DFT results

Task: estimate the PET-OMat-S (machine-learned potential) result for AgTaW$_2$ [#35].
Answer: average volume per atom 17.0 Å^3/atom

Task: estimate the DFT-PBEsol result for PbGe$_5$ [#4] (biaxially strained by -1% in the (001) plane).
Answer: average volume per atom 22.3 Å^3/atom